Simulation summary

Hg8Zn3ReTe12 [P1] by r2SCAN+rVV10 -> E_form -0.11 eV per atom
bismuth tantalum oxide (BiTa3O9) [#62] by DD-r2SCANH with spin-orbit coupling -> calculated bandgap energy 4.44 eV
Sc5Ge2Sb2 [#64] by DFT (r2SCAN) -> volumetric mass density 5.15 g/cc, energy relative to competing phases -18 meV atom⁻¹, atomisation energy per atom 4.68 eV per atom, DOS at the Fermi level 0.75 per eV per atom
lanthanum zinc arsenide (LaZn3As3) [#62] by hybrid DFT (HSE06) -> N_v*K* for holes (HSE06) 1.0, smallest principal hole effective mass (HSE06) 0.23 m₀, HSE06 hole effective mass along the heaviest direction 0.96 m₀, minimum same-k energy spacing between the topmost valence band and the next near the valence band maximum in HSE06 0.16 eV, assured N_v*K* for holes (HSE06) 1.0, assured HSE06 hole DOS effective mass 0.41 m₀